isolated K adatom on an unsupported 1T-SnSe2 monolayer / r2SCAN+rVV10 (remark: depends on the cell's size; not checked against measurements) / binding energy of the free neutral atom to the sheet (positive if bound): 3.01 eV
isolated Ag adatom on an unsupported 1T-HfS2 monolayer / rev-vdW-DF2 (remark: depends on the cell's size; not checked against measurements) / binding energy of the free neutral atom to the sheet (positive if bound): 1.31 eV
adatom of Cl on free-standing monolayer ZrNCl (β) / rev-vdW-DF2 (remark: not checked against measurements) / binding energy of the free neutral atom to the sheet (positive if bound): 0.37 eV
an adatom of Ti on free-standing monolayer MoS2 (2H) under 2% biaxial compression / HSE06 (remark: the same atoms are lower as another defect; not checked against measurements) / binding energy of the free neutral atom to the sheet (positive if bound): 1.62 eV